Computed values

crystal & symmetry & system & theory & remark & result & experiment \\
\hline
ordered Ge0.3Si0.7 & R3m & - & DFT-LDA & - & directional harmonic mean hole mass ⟨1/mh*⟩⁻¹ 0.161 m_0 & - \\
ordered MoSe1.5Te0.5 & P3m1 & ε_biax = +0.8% in the (0001) plane & DFT-LDA & - & directional harmonic mean hole mass ⟨1/mh*⟩⁻¹ 1.095 m_0 & - \\
MgHfO3 & P4mm & - & GGA-PBEsol & doubtful & directional harmonic mean hole mass ⟨1/mh*⟩⁻¹ 1.782 m_0 & - \\
MgGeO3 & C2/m & +3% biaxial strain in the (001) plane & GLLB-SC & doubtful & directional harmonic mean hole mass ⟨1/mh*⟩⁻¹ 1.618 m_0 & - \\
Mg2GaAl3O8 & C2/m & - & DFT-LDA & doubtful & directional harmonic mean hole mass ⟨1/mh*⟩⁻¹ 1.763 m_0 & - \\
Cu3In2AlO6 & C2/m & ε_biax = +3% in the (001) plane & GGA-PBE & doubtful & directional harmonic mean hole mass ⟨1/mh*⟩⁻¹ 1.672 m_0 & - \\
Al4N3Cl3 & - & 2D sheet, lattice parameters set to Ga4N3Cl3 values & DFT-LDA & - & directional harmonic mean hole mass ⟨1/mh*⟩⁻¹ 2.093 m_0 & - \\
InGaS2 & P-6m2 & +2% biaxial strain in the (0001) plane, other dimensions held & PBE+D3(BJ) & - & directional harmonic mean hole mass ⟨1/mh*⟩⁻¹ 0.321 m_0; strain energy 5.946 meV per atom; average in-plane normal stress (+ tensile, − compressive) 2.131 GPa & - \\
Cu2ScAlO4 & C2/m & - & GGA-PBE & doubtful & directional harmonic mean hole mass ⟨1/mh*⟩⁻¹ 1.208 m_0 & - \\
In5AlP6 & Cm & - & GGA-PBEsol & - & directional harmonic mean hole mass ⟨1/mh*⟩⁻¹ 0.166 m_0 & - \\
Cd4S3Te & Cm & - & DFT-LDA & - & directional harmonic mean hole mass ⟨1/mh*⟩⁻¹ 0.234 m_0 & - \\
Sc2PCl2Br & P2/m & - & PBE+D3(BJ) & doubtful & directional harmonic mean hole mass ⟨1/mh*⟩⁻¹ 2.558 m_0 & - \\
As2Sb2S3Se3 & R3m & at 1 GPa & optB88-vdW & - & directional harmonic mean hole mass ⟨1/mh*⟩⁻¹ 0.564 m_0 & - \\
HgCd3S2Se2 & Pmm2 & - & PBEsol+D3(BJ) & - & directional harmonic mean hole mass ⟨1/mh*⟩⁻¹ 0.164 m_0; polycrystalline shear modulus in the Voigt-Reuss-Hill approximation 12.10 GPa; Young's modulus (Voigt–Reuss–Hill average) 34.09 GPa; polycrystalline Poisson's ratio ν (Hill average) 0.409; vL (polycrystal) 3.603 km/s & - \\
4H-SiC & - & - & PBEsol+D3 & - & directional harmonic mean hole mass ⟨1/mh*⟩⁻¹ 0.623 m_0 & hole mass 1 m_e (4H, 300 K) \\
SrAl2B2O7 & R32 & - & GGA-PBEsol & doubtful & directional harmonic mean hole mass ⟨1/mh*⟩⁻¹ 4.689 m_0 & - \\
ordered AlSb0.75P0.25 & P-43m & - & GGA-PBEsol & - & directional harmonic mean hole mass ⟨1/mh*⟩⁻¹ 0.197 m_0 & - \\
BiSbS3 & C2 & ε_biax = +3% in the (001) plane & r2SCAN+D4 & - & directional harmonic mean hole mass ⟨1/mh*⟩⁻¹ 0.960 m_0; strain energy 4.815 meV per atom; average in-plane normal stress (+ tensile, − compressive) 0.905 GPa & - \\
alpha-cristobalite SiO2 & P41212 & +1.2% uniaxial strain along [100] & r²SCAN & - & directional harmonic mean hole mass ⟨1/mh*⟩⁻¹ 1.825 m_0; strain energy 0.094 meV per atom; uniaxial normal stress (compression negative) 0.660 GPa & - \\
LiBiO3 & R-3c & external pressure of 7.5 GPa & r²SCAN & doubtful & directional harmonic mean hole mass ⟨1/mh*⟩⁻¹ 2.254 m_0 & - \\
TiSn3S3Se5 & P3m1 & - & r²SCAN & - & directional harmonic mean hole mass ⟨1/mh*⟩⁻¹ 0.908 m_0 & - \\
LiAgF4 & P21/c & uniaxial [100] strain of +1.5% & PBE+D3(BJ) & doubtful & directional harmonic mean hole mass ⟨1/mh*⟩⁻¹ 5.072 m_0 & - \\
CSiO4 & C2 & - & PBE+U & doubtful & directional harmonic mean hole mass ⟨1/mh*⟩⁻¹ 3.485 m_0 & - \\
InGa2N3 & P3m1 & +2.25% shear strain between [11-20] and [0001] & GGA-PBEsol & doubtful: the gap is so narrow that the bands may be inverted & directional harmonic mean hole mass ⟨1/mh*⟩⁻¹ 0.288 m_0 & - \\
SrZnNF & P4/nmm & - & GGA-PBE & doubtful & directional harmonic mean hole mass ⟨1/mh*⟩⁻¹ 0.764 m_0 & - \\
LiBiV4O12 & P-1 & external pressure of 10 GPa & LAK & doubtful & directional harmonic mean hole mass ⟨1/mh*⟩⁻¹ 0.851 m_0 & - \\
Sc2In3YN6 & Cm & - & PW91 & doubtful & directional harmonic mean hole mass ⟨1/mh*⟩⁻¹ 0.836 m_0 & - \\
GaAlO3 & R3c & ε_biax = -1.6% in the (0001) plane & GGA-PBE & - & directional harmonic mean hole mass ⟨1/mh*⟩⁻¹ 1.450 m_0; strain energy 8.005 meV per atom; average in-plane normal stress (+ tensile, − compressive) -8.348 GPa & - \\
Ge3SSeTe & P3m1 & - & LDA+SOC & doubtful: the gap is so narrow that the bands may be inverted & directional harmonic mean hole mass ⟨1/mh*⟩⁻¹ 0.115 m_0 & - \\
MgCl2 & P42/mnm & - & r²SCAN & - & directional harmonic mean hole mass ⟨1/mh*⟩⁻¹ 1.483 m_0 & - \\
Sc2InAlN4 & Cm & - & GGA-PBE & - & directional harmonic mean hole mass ⟨1/mh*⟩⁻¹ 0.491 m_0 & - \\
Ba2HfZrO6 & P4/mmm & external pressure of 3 GPa & GGA-PBEsol & doubtful & directional harmonic mean hole mass ⟨1/mh*⟩⁻¹ 1.195 m_0 & - \\